{"compound": "orthorhombic potassium cobalt antimonide K4CoSb2", "space_group": "C222_1", "method": "PBE", "magnetic moment [μB/atom]": 0.00}
{"compound": "tetragonal calcium silver cobalt arsenide CaAgCoAs2", "space_group": "I-4m2", "system": "(001) plane strained biaxially by -1.5%, remaining dimensions unchanged", "method": "PBE", "magnetic moment [μB/atom]": 0.00}
{"compound": "H2NiO2", "space_group": "P-3m1", "system": "at 1 GPa", "method": "r²SCAN+rVV10", "magnetic moment [μB/atom]": 0.40}
{"compound": "TiNbCu4", "space_group": "F-43m", "method": "PBEsol", "remark": "doubtful", "magnetic moment [μB/atom]": 0.42}
{"compound": "rhombohedral potassium sodium chromium chloride K3NaCrCl6", "space_group": "R-3m", "system": "at a pressure of 8 GPa", "method": "LAK", "magnetic moment [μB/atom]": 0.36}
{"compound": "tetragonal lanthanum aluminum nickel oxide La2AlNiO6", "space_group": "P4/mmm", "system": "(001) plane strained biaxially by -1%", "method": "r2SCAN", "magnetic moment [μB/atom]": 0.05}
{"compound": "Ba2FeNbO6", "space_group": "P4/mmm", "system": "P4/mmm order with 67% unlike pairs", "method": "RPBE", "magnetic moment [μB/atom]": 0.48}
{"compound": "SrLaVO4", "space_group": "Aem2", "method": "PBE+U", "magnetic moment [μB/atom]": 0.29}
{"compound": "hexagonal intermetallic Co3Cu", "space_group": "P-6m2", "method": "BLYP", "magnetic moment [μB/atom]": 1.18}
{"compound": "hexagonal lead vanadium sulfide PbVS3", "space_group": "P6_3/mmc", "method": "PBE", "magnetic moment [μB/atom]": 0.11}
{"compound": "MgCoO2", "space_group": "P3m1", "method": "revPBE", "remark": "not the ground state", "magnetic moment [μB/atom]": 0.75}
{"compound": "hexagonal MnBi (manganese bismuthide)", "space_group": "P6_3/mmc", "system": "↑↓↑↓ spin stacking of (0001) planes", "method": "PBE", "magnetic moment [μB/atom]": 0.00, "lab value": "MnBi (NiAs type, P63/mmc): saturation moment per atom 1.98 μB (annealed above 200 C)"}